DFT results

1. purple plague (AuAl2) (Fm-3m), +1% biaxial strain in the (001) plane: DFT-r2SCAN density of electronic states g(E) within roughly 0.2 eV on either side of the Fermi level 0.293 states/eV per atom, average v$_{F}$ 11.09 10⁵ m/s, direction-averaged Drude plasma frequency 7.717 eV, in-plane Drude plasma frequency 7.783 eV, c-axis unscreened plasma energy 7.585 eV, ⟨ρλ⟩ (orientational average) 10.19 10⁻¹⁶ Ω m²